Calculated properties

formula & space group & method & result \\
\hline
cubic InAgKCsCl$_6$ & F$\bar{4}$3m, No. 216 & LDA & maximum zone-centre vibrational frequency of the computational cell 317.0 cm-1 \\
ZnCdAs4 & F222 & r2SCAN & maximum zone-centre vibrational frequency of the computational cell 260.8 cm-1; energy relative to the composition-weighted average of CdAs$_2$ and ZnAs$_2$ in their I4122 forms -3.468 meV atom⁻¹ \\
rhombohedral Zr$_3$Te$_2$S & R32, No. 155 & PBE & maximum zone-centre vibrational frequency of the computational cell 245.8 cm-1; energy relative to the composition-weighted average of ZrTe and ZrS in their P$\bar{6}$m2 forms 113.0 meV atom⁻¹ \\
tetragonal ordered Na$_{0.5}$Li$_{0.5}$H & P4/mmm, No. 123 & r2SCAN+D3(BJ)-ATM & maximum zone-centre vibrational frequency of the computational cell 1067 cm-1; energy relative to the composition-weighted average of NaH and LiH in their Fm$\bar{3}$m forms 64.91 meV atom⁻¹ \\
orthorhombic ordered Sn$_{0.25}$Si$_{0.75}$O$_2$ & Immm, No. 71 & rigid-ion Morse (force field) & maximum zone-centre vibrational frequency of the computational cell 1051 cm-1; energy relative to the composition-weighted average of SnO$_2$ and SiO$_2$ in their P42/mnm forms 88.09 meV atom⁻¹ \\
cubic Pb$_3$SnSe$_4$ & Pm$\bar{3}$m, No. 221 & MACE-MPA-0 (machine-learned potential) & maximum zone-centre vibrational frequency of the computational cell 85.43 cm-1 \\
C & Fd-3m & WC & maximum zone-centre vibrational frequency of the computational cell 1321 cm-1 \\
monoclinic HfGeSi$_4$N$_8$ & Pm, No. 6 & PET-MAD-S 1.6+D3(BJ) (machine-learned potential) & maximum zone-centre vibrational frequency of the computational cell 1093 cm-1 \\
orthorhombic VMgNaO$_4$ & Cmcm, No. 63 & PBE & maximum zone-centre vibrational frequency of the computational cell 908.7 cm-1 \\
MgSnPbBr6 & P312 & r2SCAN & maximum zone-centre vibrational frequency of the computational cell 190.8 cm-1; energy relative to the composition-weighted average of MgSn$_2$Br$_6$ and MgPb$_2$Br$_6$ in their P$\bar{3}$1m forms 0.102 meV atom⁻¹ \\
cubic Bi$_4$Pt$_4$Gd$_3$La & P$\bar{4}$3m, No. 215 & r2SCAN & maximum zone-centre vibrational frequency of the computational cell 152.7 cm-1; largest atomic spin magnetic moment 7.045 μ_B; energy relative to the composition-weighted average of GdPtBi and LaPtBi in their F$\bar{4}$3m forms 6.031 meV atom⁻¹ \\
tetragonal Ga$_2$AlInAs$_4$ & P$\bar{4}$2m, No. 111 & PBE & maximum zone-centre vibrational frequency of the computational cell 334.3 cm-1; energy relative to the composition-weighted average of InGa$_3$As$_4$ and InAl$_3$As$_4$ in their P$\bar{4}$3m forms 2.409 meV atom⁻¹ \\